First-principles data

When an O atom (bonded to 1 In, 1 Ga and 1 Zn; 3.05 Å from the defect) at interstitial H (charge -1; as H on metal; nearest metals Ga at 1.6 Å, Zn at 2.0 Å, Ga at 2.6 Å, Zn at 3.1 Å and In at 3.2 Å) in low-density amorphous structure of InGaZnO4 at 5.53 grams per cubic centimetre is calculated with HSE06 on r2SCAN geometries (remark: such values missed their lab check; a learned potential made the glass; usually not the lowest form at this charge), the ¹⁷O NMR quadrupolar coupling parameter C_Q is 5.71 MHz.
When the reaction O-H* + Mo(C6H6)2 → O-Mo(C6H6)(C6H6·H)* at a full inhibitor layer of (dimethylamino)trimethylsilane (bound by SiMe3(NMe2) + H* → SiC3H9* + C2H7N; 2.8 per nm²), less one molecule per cell, on amorphous SiO2 with 4.1 OH per nm² (1.45 nm² cell, gas at 10 Pa) is calculated with transition-state theory on r2SCAN+rVV10 (remark: not checked against measurements; a structure isn't fully relaxed; one patch of a glass that a learned potential made; the product can fall back, so it assumes a further step that takes 1 s; the slab has a lower form; with estimated vibrations), the common logarithm of the net per-site reaction rate in s⁻¹ at 150 °C, competition from other reactions ignored is -17.7, the common logarithm of the net per-site reaction rate in s⁻¹ at 250 °C, competition from other reactions ignored is -15.1 and the common logarithm of the net per-site reaction rate in s⁻¹ at 350 °C, competition from other reactions ignored is -14.9.